Calculated properties

grain-boundary diffusion of Cu along the (10-13)[1-210] symmetric tilt boundary of hcp Ru; RPBE (remark: the same calculation in r2SCAN missed its lab check); solute segregation energy from the preferred site in bulk ruthenium (negative for binding): -0.56 eV